DFT results

Au4Si [I-42m], -4.5% uniaxial strain along [110]
functional: r²SCAN+D3(BJ)
mean atomic volume: 17.5 Å³/atom